Compound; Symmetry; Case; Theory; Remark; Result
NaGaI4; I-4; -; MACE-MPA-0 (machine-learned potential); without LO-TO splitting; top zone-centre optical mode 202 cm-1
Hf2 Ir6 Pt3 Zr1; C2/m, monoclinic; +1.5% biaxial strain in the (001) plane; PET-OMat-S (machine-learned potential); -; lowest optical-branch frequency at the BZ center (negative for an imaginary mode) 81.37 cm-1
P2 Te4 Ti1 Zr3; Pm, monoclinic; on the lattice of Zr3TiP2Se4; r2SCAN+D3(BJ); -; lowest optical-branch frequency at the BZ center (negative for an imaginary mode) 88.55 cm-1
Al2 Mg1 Pt9; P-3m1, trigonal; -; GGA-PBEsol; -; "electronic density of states near the Fermi level (within about 0.4 eV) 0.629 states/eV per atom; VRH shear modulus G 98.33 GPa; VRH-averaged elastic modulus E 259.4 GPa; C11 386.1 GPa; C12 172.2 GPa; C13 156.5 GPa"